With HSE06+D3, we obtain for C2Cl2FNS (P212121) (+2.4% biaxial strain in the (001) plane) a CBM effective mass of 2.97 m_e.

Calculations on Fe17La2 (R-3m) (+1% biaxial strain in the (0001) plane) with MACE-MPA-0 (machine-learned potential) yield a strain energy of 1.780 meV/atom and an average of the two in-plane principal stresses (tension taken as positive) of 1.983 GPa.

Calculations on Bi5SiS5 (C2/m) with DFT-PBEsol yield a ΔHf of -0.17 eV per atom.

Calculations on ZrCdO3 (R-3c) with N12 yield a frequency of the lowest Γ-point optical mode (negative values denote imaginary frequencies) of -76.74 cm^-1.